First-principles data

RPBE//r2SCAN+rVV10 predicts that the reaction Al* + 3 F* + 3 HNMe2(g) → Al vacancy + Al(NMe2)3(g) + 3 HF(g) at a top Al atom (originally bonded to 2 O and 2 F) on amorphous Al2O3 with 7.2 F per nm² (1.11 nm² cell) (remark: r2SCAN+rVV10 missed its lab check on which materials etch; one patch of a glass that a learned potential made; the surface is metastable, as it has a lower form) has an overall reaction energy per atom removed of 5.14 eV. rev-vdW-DF2//r2SCAN+rVV10 gives the reaction Zn* + 2 F* + 2 SiCl4(g) → ZnCl2(g) + 2 SiFCl3(g) at the added Zn atom (originally bonded to 5 F) on ZnF<sub>2</sub>(110) plus one ZnF<sub>2</sub> unit (1.65 nm² cell) (remark: r2SCAN+rVV10 missed its lab check on which materials etch) an overall reaction energy per atom removed of -0.38 eV. RPBE//r2SCAN+rVV10 predicts that the reaction Zr* + 4 F* + HBr(g) → Zr vacancy + ZrF3Br(g) + HF(g) at a top Zr atom (originally bonded to already come out onto the surface, 6.4 Å from its site, and has 6 F) on fluorinated monoclinic ZrO2(-111), with 18.0 F per nm² (in a rebuilt form of the surface, 1.33 nm² cell) (remark: r2SCAN+rVV10 missed its lab check on which materials etch; the surface has many rebuilt forms, and lower ones may exist; the surface is metastable, as it has a lower form) has an overall reaction energy per atom removed of 1.13 eV. ωB97M-V//r2SCAN+rVV10 predicts that the etch reaction MgCl2(s) + 2 PMe3(g) → MgCl2(PMe3)2(g) of solid MgCl<sub>2</sub> [R-3m] (remark: only r2SCAN+rVV10 has a lab check's verdict) has an overall reaction energy per atom removed of 0.69 eV.